Crystal & Case & Functional & Remark & Segregation energy from a substitutional site in bulk Mo (negative if bound) (most stable site) [eV] \\
\hline
Br at the Σ3 (112)[1-10] symmetric tilt grain boundary in bcc Mo & one solute atom per 0.73 nm² & DFT (PBEsol) & the same calculation in r2SCAN missed its lab check & -0.40 \\